1. K2BaW2O8 (space group R-3m): DFT (r2SCAN) ΔE_f -2.60 eV atom⁻¹
2. CsSnSb (space group Imm2): r2SCAN+rVV10 ΔE_f -0.42 eV atom⁻¹
3. Cs2SnAs2 (space group Ibam): r2SCAN+rVV10 ΔE_f -0.60 eV atom⁻¹
4. MoTcSb (space group F-43m): DFT (r2SCAN) ΔE_f 0.03 eV atom⁻¹
5. fluorite HfH2 (space group Fm-3m): DFT (r2SCAN) ΔE_f -0.52 eV atom⁻¹; vs measured: HfH2 (I4/mmm): formation enthalpy = -132 kJ/mol
6. MgCdAs4 (space group F222): hybrid DFT (HSE06) ΔE_f -0.27 eV atom⁻¹
7. LaNi4Sn2 (space group I4/mcm): DFT (r2SCAN) ΔE_f -0.40 eV atom⁻¹
8. Tl2PtTiS4 (space group I4/mcm): DFT-PBE ΔE_f -0.73 eV atom⁻¹
9. PtHgCd2 (space group I4/mmm): DFT (r2SCAN) ΔE_f -0.14 eV atom⁻¹
10. Mg4Al3Ge4 (space group C2/m): DFT (r2SCAN) ΔE_f -0.08 eV atom⁻¹
11. CeRh6Si4 (space group P-6m2): DFT-PBEsol ΔE_f -1.03 eV atom⁻¹
12. NaZnGe (space group P4/nmm): DFT-PBEsol ΔE_f -0.09 eV atom⁻¹
13. Cs3Hg2Cl7 (space group I4/mmm): r2SCAN+rVV10 ΔE_f -1.65 eV atom⁻¹
14. YAgS2 (space group R-3m): r2SCAN+rVV10 ΔE_f -1.54 eV atom⁻¹
15. gamma-PdCl2 (space group P21/c): rev-vdW-DF2 ΔE_f -0.61 eV atom⁻¹; vs measured: PdCl2 (phase not stated): formation enthalpy = -198.7 kJ/mol, or -0.6865 eV/atom (298 K)
16. RhBi2 (space group Pa-3): DFT (r2SCAN) ΔE_f -0.11 eV atom⁻¹
17. PaPt3 (space group Pm-3m): DFT (r2SCAN) ΔE_f -0.92 eV atom⁻¹
18. NaBO2 (space group R-3c): DFT (r2SCAN) ΔE_f -2.44 eV atom⁻¹; vs measured: formation enthalpy = -975.7 kJ/mol, or -2.528 eV/atom (298 K)
19. BaRe2O8 (space group I-4): DFT (r2SCAN) ΔE_f -2.18 eV atom⁻¹
20. CsCu2P (space group P4/nmm): r2SCAN+rVV10 ΔE_f -0.28 eV atom⁻¹
21. LaF3 (space group P63/mmc): DFT (r2SCAN) ΔE_f -4.49 eV atom⁻¹; vs measured: LaF3 (hexagonal, P-3c1): formation enthalpy = -1700 kJ/mol (298 K)
22. full-Heusler HoPd2Bi: DFT (r2SCAN) ΔE_f -0.78 eV atom⁻¹
23. NbN (space group P-62m): DFT-PBEsol ΔE_f -1.32 eV atom⁻¹; vs measured: NbN (phase not stated): formation enthalpy = -59 kcal/mol, or -1.28 eV/atom (298 K)
24. CsBrF2 (space group R-3m): r2SCAN+rVV10 ΔE_f -1.95 eV atom⁻¹
25. RbBaOF (space group P4/mmm): r2SCAN+rVV10 ΔE_f -2.80 eV atom⁻¹
26. PdTl2Po2 (space group Pbam): r2SCAN+rVV10 ΔE_f -0.25 eV atom⁻¹
27. CrP2 (space group Pnnm): DFT (r2SCAN) ΔE_f -0.42 eV atom⁻¹
28. B2SeS (space group R-3m): DFT (r2SCAN) ΔE_f -0.32 eV atom⁻¹
29. L12 HoAl3: DFT (r2SCAN) ΔE_f -0.45 eV atom⁻¹
30. Pb3O2(CO3) (space group Cmc21): r2SCAN+rVV10 ΔE_f -1.41 eV atom⁻¹; vs measured: Pb3O2(CO3) (Pnma): formation enthalpy = -273 kcal/mol (298 K)
31. IrAsSe (space group P213): DFT (r2SCAN) ΔE_f -0.61 eV atom⁻¹
32. ReTcZn (space group P-3m1): DFT (r2SCAN) ΔE_f -0.03 eV atom⁻¹